First-principles data

r²SCAN predicts that an O atom (neighbours Zn at 1.92 Å (which has 4 O), In at 2.07 Å (4 O), In at 2.12 Å (4 O); 1.87 Å from the defect) at an O vacancy (charge +2; the missing O was bonded to 1 In, 1 Ga and 1 Zn; nearest metals Zn at 1.8 Å, In at 2.3 Å, Ga at 2.5 Å, Ga at 3.5 Å and In at 4.0 Å) in InGaZnO4 in a low-density amorphous state at 5.24 g/cm³ (remark: such values missed their lab check; a learned potential made the glass; includes a lasting rearrangement of the glass) has a ¹⁷O quadrupolar coupling constant C_Q of 6.32 MHz and an EFG tensor asymmetry of 0.10. r²SCAN+rVV10 on rev-vdW-DF2 geometries predicts that an ordered monolayer of the phosphonic acid C7H9O3P (R-PO(OH)2 → RPO3H* + ½ H2, R = benzyl) on (111) face of bare rhodium (4.6 molecules per nm², 2 per cell) (remark: this kind of calculation missed its lab check; such changes were mostly too negative) has a ΔΦ of -1.77 eV. r²SCAN+rVV10//rev-vdW-DF2 gives the reaction Zr(CH3O)(MeCp)2(CH3)* + H* → Zr(CH3O)(MeCp)(CH3)* + MeCpH* on Al-terminated D023-ZrAl3(110) (MeCpH: 1-methylcyclopentadiene) (remark: this method puts whole depositions too far uphill) a reaction energy E_rxn, non-interacting separate adsorbates of -0.37 eV. r²SCAN gives ruthenium monosilicide (Pm-3m) (in biaxial tension in (100), equal strains in the plane, free along its normal) a strain energy at 0.8% biaxial strain of 2.9 meV atom⁻¹, a strain energy at 2% biaxial strain of 17.8 meV atom⁻¹, a strain energy at 4% biaxial strain of 68.3 meV atom⁻¹ and a strain energy at 6% biaxial strain of 146.7 meV atom⁻¹. r²SCAN+rVV10//rev-vdW-DF2 gives Ru(CH2CHCHCH2)(PhEt) adsorbed on Ru(0001) precovered with 5.0 O per nm² (1.59 nm² cell, PhEt: ethylbenzene) (remark: the same calculation in rev-vdW-DF2 missed its lab check on clean surfaces; a pose with a barely broken bond is lower; an adsorbed state may be short-lived; a bond is so stretched that an adsorbate may be little more than its pieces) a ΔE_ads relative to the clean surface (positive = weaker adsorption) of 0.88 eV. r²SCAN+rVV10 gives regular network Zn-O bond near the interface of a-InGaZn4O7 with an a-HfO2 overlayer (1.9 Å into the amorphous InGaZn4O7 from interface 2, total charge 0, reaction: Zn-O + H2O → Zn-OH + H-O) (remark: one path at one site in one model; the top is that of the reactants' approach, before the bond breaks; not checked against measurements) an Ea (forward) of 0.85 eV and an ETS − EFS of 0.37 eV. HSE gives a nearest-neighbor Fe_Ga–O_N pair in gallium(III) nitride (charge 0, spin 2, about Cs symmetry, nucleus: Ga with 4 N at 1.92 to 1.96 Å, 3.09 Å from the atom with the most spin, mean of 2 alike) (remark: the isotropic part lacks core polarization) a smallest-magnitude principal value of the ⁶⁹Ga hyperfine tensor of 6.96 MHz, an intermediate-magnitude principal value of the ⁶⁹Ga hyperfine tensor of 7.81 MHz and a gallium-69 hyperfine parameter along the principal axis of strongest coupling of 9.51 MHz. r²SCAN+rVV10 on rev-vdW-DF2 geometries gives an ordered monolayer of the thiol C18H38S (R-SH → RS* + ½ H2, R = octadecyl) on (0001) face of bare titanium (remark: not checked against measurements; r2SCAN+rVV10's magnetism here may be an artefact; a small difference, which magnifies errors; at one density or more, without spin, though the layer may be magnetic) an energy change per molecule added on taking the packing density from 3.85 to 4.49 per nm² (negative if energy is released) of -3.7 eV and an energy change per molecule added on taking the packing density from 4.49 to 5.39 per nm² (negative if energy is released) of -4.8 eV.